Calculated properties

Q: What does DFT (r2SCAN) give for a nanosheet of 2H-WSSe (space group P63mc) (1-layer) (remark: doubtful)?
A: The conduction band minimum below the vacuum level is 4.04 eV.

Task: estimate the DFT (LDA) result for a neutral Se antisite on the S site (site 3 of 3) in Mo4Se4TeS3 (space group Cm) (simulation box of 24 atoms).
Answer: computed widest gap in the density of states around EF 0.523 eV and computed energy gap between occupied and unoccupied states 0.523 eV

Q: What does optB88-vdW give for CuAu3Ag2Sn2 (space group Pn-3m) (remark: doubtful: it includes the strain energy of another functional's geometry)?
A: The energy relative to the composition-weighted average of Cu2AgSn and Au2AgSn in their Fm-3m forms is 22.76 meV per atom.

Task: estimate the DFT-PBE result for the neutral H vacancy (site 1 of 2) in a sheet of CaH4CdO4 (simulation box of 20 atoms).
Answer: z_max − z_min of the atomic positions 4.221 angstrom, average outward displacement of the defect's nearest neighbors 0.083 angstrom and maximum atomic displacement in the host lattice 0.179 angstrom

Q: What does SevenNet-l3i5 (machine-learned potential) give for CdMnSSe (space group R3m) (remark: not the ground state)?
A: The cell volume per atom is 20.8 A^3/atom.

Q: What does DFT-PBEsol give for CsRbLiInCl6 (space group R3m)?
A: The hole effective mass (harmonic mean over directions) is 1.529 m0 and the energy relative to the composition-weighted average of Cs2LiInCl6 and Rb2LiInCl6 in their R-3m forms is 0.857 meV per atom.

Task: estimate the DFT (r2SCAN) result for a (010)-oriented Ti6CN5 surface (space group C2/m) (t_film = 4.5 Å).
Answer: D(E) averaged from about 0.2 eV below to about 0.2 eV above EF 0.406 states/eV per atom

Task: estimate the MACE-MPA-0 (machine-learned potential) result for the (010) surface of Ga5P2As3 (space group Cm) (7.9 Å film).
Answer: surface energy 0.61 J m⁻²

Task: estimate the DFT-PBE result for a neutral Ge interstitial in SiGe7 (space group Cm) (32-atom cell, Si-rich).
Answer: energy of formation 2.62 eV

Task: estimate the DFT-PBEsol result for NiFe (space group C2).
Answer: shortest interatomic contact 2.453 angstrom

Q: What does HSEsol give for a sheet of CrCl3?
A: The computed E_gap is 4.03 eV.

Task: estimate the PET-OMat-S (machine-learned potential) result for CoNiGeSi (space group Pmm2) (remark: doubtful: it relaxed to a cell whose proportions differ from the given one's by over 8%).
Answer: bulk modulus B 165 GPa

Task: estimate the PW91 result for WGeSi (space group I4mm).
Answer: D(E) averaged from about 0.2 eV below to about 0.2 eV above EF 0.152 states/eV per atom and ⟨vF⟩ 4.969 10⁵ m/s

Task: estimate the GFN1-xTB (tight binding) result for SiGe (space group P1).
Answer: enthalpy of mixing ΔH_mix with respect to pure R-3 germanium and R-3 silicon -71.56 meV per atom

Q: What does MACE-MPA-0 (machine-learned potential) give for a neutral Zn vacancy (next to 1 S and 3 Se) in Zn2SSe (space group P3m1) (36-atom cell, from the pure elements)?
A: The energy of formation is 2.73 eV.

Q: What does DFT-PBE give for Y substituting for Sr in SrPd2Ge2 (space group I4/mmm) (1 in every 5 substituted)?
A: The substitution energy E_sub is -0.26 eV.